{"compound": "silicon monotelluride (SiTe)", "space_group": "F-43m, no. 216", "method": "rSCAN", "remark": "doubtful: it includes the strain energy of another functional's geometry", "E − E(Cmc21) [meV atom⁻¹]": 690.7}